1. HT-TiPtGe [Pnma]: GGA-PBEsol bulk modulus 189 GPa
2. SrNi2P2 [I4/mmm, no. 139]: GGA-PBEsol bulk modulus 65 GPa
3. ScPd2Ni [P4/mmm, no. 123]: GGA-PBEsol bulk modulus 166 GPa
4. TiSn2S2Se4 [C2/m, no. 12]: rVV10 bulk modulus 36 GPa
5. VNiGa2 [P4/mmm, no. 123]: MACE-MPA-0 (machine-learned potential) bulk modulus 130 GPa
6. BaHBr2 [Pm, no. 6]: PET-OMAD-S+D3(BJ) (machine-learned potential) bulk modulus 22 GPa
7. AgAlTeSe [I212121, no. 24]: PET-MAD-S 1.6+D3(BJ) (machine-learned potential) bulk modulus 50 GPa
8. Mg2PdIn [P4/mmm]: PET-OMAD-S (machine-learned potential) bulk modulus 76 GPa